We ran LDA on MoSSe bilayer undergoing AbA BcB → AbA CaC interlayer sliding, layers S-Mo-Se (lower) and Se-Mo-S (upper) counted from the bottom (at -2% biaxial strain, sites lettered from the bottom, anions in capitals) (remark: not checked against measurements) and found that its shear domain-wall energy per unit length in the FK model is 1.023 eV/nm, its line energy of a tensile domain wall in the Frenkel-Kontorova model is 1.625 eV/nm and its tensile domain wall thickness in the FK model is 6.60 nm. When a bilayer of GaSe-type GaInSe2 (Se-In-Ga-Se from the bottom) on GaSe-type GaInSe2 (Se-Ga-In-Se from the bottom) sliding from AbbA BccB to AbbA CaaC stacking (sites lettered from the bottom, anions in capitals) is calculated with optB86b-vdW (remark: not checked against measurements; sensitive to the choice of valence shells), the shear domain-wall energy per unit length in the FK model is 0.622 eV/nm, the line energy of a tensile domain wall in the Frenkel-Kontorova model is 1.018 eV/nm and the tensile domain wall thickness in the FK model is 6.28 nm.